We ran HISS on Ga_Al near the Al2O3/Al0.25Ga0.75N(0001) interface (interface 2 between Al0.25Ga0.75N (N face, (000-1)) and amorphous Al2O3, 4.8 Å into the Al2O3, 5 O nearest neighbours) (remark: one site in one model; shallow levels aren't counted) and found that its stable charge across the gap of Al0.25Ga0.75N is 0.00 e.